## Ag2GeS3 in Cmc21
DFT (r2SCAN) results
CBM shift per unit temperature at 300 K excluding lattice expansion: -0.14 meV/K
CBM ZPR (fixed lattice): -44 meV
CBM renormalization at 300 K without thermal expansion: -66 meV

## PtGeSe in Pca21
DFT (r2SCAN) results
valence band edge slope dE_v/dT at 300 K with fixed lattice parameters: 0.16 meV/K
zero-point shift ΔE_VBM without lattice expansion: 25 meV
fixed-lattice ΔE_VBM(300 K): 58 meV

## LiNbO3-type ZnSnO3 in R3c
DFT (r2SCAN) results
CBM shift per unit temperature at 300 K excluding lattice expansion: -0.20 meV/K
CBM ZPR (fixed lattice): -118 meV
CBM renormalization at 300 K without thermal expansion: -151 meV

## CuBeGaSe3 in Cm
DFT (r2SCAN) results
CBM shift per unit temperature at 300 K excluding lattice expansion: -0.22 meV/K
CBM ZPR (fixed lattice): -34 meV
CBM renormalization at 300 K without thermal expansion: -82 meV

## Ge(TeO3)2 in P21/c
DFT (r2SCAN) results
CBM shift per unit temperature at 300 K excluding lattice expansion: -0.58 meV/K
CBM ZPR (fixed lattice): -303 meV
CBM renormalization at 300 K without thermal expansion: -402 meV

## Rb6Au2I3Br in C2/m
DFT (r2SCAN) results
CBM shift per unit temperature at 300 K excluding lattice expansion: -0.25 meV/K
CBM ZPR (fixed lattice): -60 meV
CBM renormalization at 300 K without thermal expansion: -121 meV

## α-PbO2-type titanium dioxide
DFT (r2SCAN) results
valence band edge slope dE_v/dT at 300 K with fixed lattice parameters: 0.29 meV/K
zero-point shift ΔE_VBM without lattice expansion: 229 meV
fixed-lattice ΔE_VBM(300 K): 263 meV

## NaErS2 in R-3m
DFT (r2SCAN) results
CBM shift per unit temperature at 300 K excluding lattice expansion: -0.19 meV/K
CBM ZPR (fixed lattice): -74 meV
CBM renormalization at 300 K without thermal expansion: -106 meV

## 2H-molybdenum diselenide
DFT (r2SCAN) results
valence band edge slope dE_v/dT at 300 K with fixed lattice parameters: 0.01 meV/K
zero-point shift ΔE_VBM without lattice expansion: 5 meV
fixed-lattice ΔE_VBM(300 K): 7 meV

## Ba2ZnTeO6 in Fm-3m
DFT (r2SCAN) results
CBM shift per unit temperature at 300 K excluding lattice expansion: 0.04 meV/K
CBM ZPR (fixed lattice): -80 meV
CBM renormalization at 300 K without thermal expansion: -65 meV

## ferroelectric orthorhombic zirconia
DFT (r2SCAN) results
valence band edge slope dE_v/dT at 300 K with fixed lattice parameters: 0.35 meV/K
zero-point shift ΔE_VBM without lattice expansion: 263 meV
fixed-lattice ΔE_VBM(300 K): 315 meV

## Cd4SeS3 in Pmn21
DFT (r2SCAN) results
CBM shift per unit temperature at 300 K excluding lattice expansion: -0.19 meV/K
CBM ZPR (fixed lattice): -33 meV
CBM renormalization at 300 K without thermal expansion: -77 meV

## RbNa2SmI6 in R3
DFT (r2SCAN) results
CBM shift per unit temperature at 300 K excluding lattice expansion: -0.58 meV/K
CBM ZPR (fixed lattice): -142 meV
CBM renormalization at 300 K without thermal expansion: -273 meV

## AgMg2InTe4 in I-42m
DFT (r2SCAN) results
valence band edge slope dE_v/dT at 300 K with fixed lattice parameters: 0.22 meV/K
zero-point shift ΔE_VBM without lattice expansion: 30 meV
fixed-lattice ΔE_VBM(300 K): 82 meV

## BeBr2 in Ibam
DFT (r2SCAN) results
valence band edge slope dE_v/dT at 300 K with fixed lattice parameters: 0.38 meV/K
zero-point shift ΔE_VBM without lattice expansion: 156 meV
fixed-lattice ΔE_VBM(300 K): 231 meV

## calcium metagermanate wollastonite
DFT (r2SCAN) results
CBM shift per unit temperature at 300 K excluding lattice expansion: -0.41 meV/K
CBM ZPR (fixed lattice): -208 meV
CBM renormalization at 300 K without thermal expansion: -277 meV

## perovskite YGaO3 in Pnma
DFT (r2SCAN) results
valence band edge slope dE_v/dT at 300 K with fixed lattice parameters: 0.44 meV/K
zero-point shift ΔE_VBM without lattice expansion: 296 meV
fixed-lattice ΔE_VBM(300 K): 364 meV

## tetragonal strontium titanate
DFT (r2SCAN) results
CBM shift per unit temperature at 300 K excluding lattice expansion: 0.26 meV/K
CBM ZPR (fixed lattice): -126 meV
CBM renormalization at 300 K without thermal expansion: -62 meV

## Ti3O3N2 in Cmcm
DFT (r2SCAN) results
valence band edge slope dE_v/dT at 300 K with fixed lattice parameters: -0.01 meV/K
zero-point shift ΔE_VBM without lattice expansion: 114 meV
fixed-lattice ΔE_VBM(300 K): 105 meV

## SiO2 in I-42d
DFT (r2SCAN) results
CBM shift per unit temperature at 300 K excluding lattice expansion: -0.35 meV/K
CBM ZPR (fixed lattice): -245 meV
CBM renormalization at 300 K without thermal expansion: -307 meV

## Ba2PdHfO6 in Fm-3m
DFT (r2SCAN) results
CBM shift per unit temperature at 300 K excluding lattice expansion: -0.20 meV/K
CBM ZPR (fixed lattice): -194 meV
CBM renormalization at 300 K without thermal expansion: -219 meV

## MgSiAsP in Cc
DFT (r2SCAN) results
valence band edge slope dE_v/dT at 300 K with fixed lattice parameters: 0.19 meV/K
zero-point shift ΔE_VBM without lattice expansion: 41 meV
fixed-lattice ΔE_VBM(300 K): 78 meV

## InPSe3S in P1
DFT (r2SCAN) results
CBM shift per unit temperature at 300 K excluding lattice expansion: -0.49 meV/K
CBM ZPR (fixed lattice): -73 meV
CBM renormalization at 300 K without thermal expansion: -181 meV

## Cu2BeSiS4 in I-42m
DFT (r2SCAN) results
CBM shift per unit temperature at 300 K excluding lattice expansion: -0.16 meV/K
CBM ZPR (fixed lattice): -72 meV
CBM renormalization at 300 K without thermal expansion: -93 meV

## β-K2SO4-type barium orthosilicate
DFT (r2SCAN) results
CBM shift per unit temperature at 300 K excluding lattice expansion: -0.39 meV/K
CBM ZPR (fixed lattice): -174 meV
CBM renormalization at 300 K without thermal expansion: -243 meV

## grossite calcium dialuminate
DFT (r2SCAN) results
valence band edge slope dE_v/dT at 300 K with fixed lattice parameters: 0.72 meV/K
zero-point shift ΔE_VBM without lattice expansion: 494 meV
fixed-lattice ΔE_VBM(300 K): 617 meV

## magnesium metasilicate post-perovskite
DFT (r2SCAN) results
valence band edge slope dE_v/dT at 300 K with fixed lattice parameters: 0.37 meV/K
zero-point shift ΔE_VBM without lattice expansion: 490 meV
fixed-lattice ΔE_VBM(300 K): 540 meV

## AgAlTe2 in I-42d
DFT (r2SCAN) results
CBM shift per unit temperature at 300 K excluding lattice expansion: -0.22 meV/K
CBM ZPR (fixed lattice): -23 meV
CBM renormalization at 300 K without thermal expansion: -77 meV

## scheelite-type SrMoO4 in I41/a
DFT (r2SCAN) results
CBM shift per unit temperature at 300 K excluding lattice expansion: -0.55 meV/K
CBM ZPR (fixed lattice): -331 meV
CBM renormalization at 300 K without thermal expansion: -423 meV

## zinc-blende beryllium sulfide in F-43m
DFT (r2SCAN) results
CBM shift per unit temperature at 300 K excluding lattice expansion: -0.13 meV/K
CBM ZPR (fixed lattice): -97 meV
CBM renormalization at 300 K without thermal expansion: -114 meV

## BaBi2O6 in P-31m
DFT (r2SCAN) results
CBM shift per unit temperature at 300 K excluding lattice expansion: -0.33 meV/K
CBM ZPR (fixed lattice): -133 meV
CBM renormalization at 300 K without thermal expansion: -193 meV

## LiSr3TaO6 in R-3c
DFT (r2SCAN) results
CBM shift per unit temperature at 300 K excluding lattice expansion: -0.32 meV/K
CBM ZPR (fixed lattice): -234 meV
CBM renormalization at 300 K without thermal expansion: -284 meV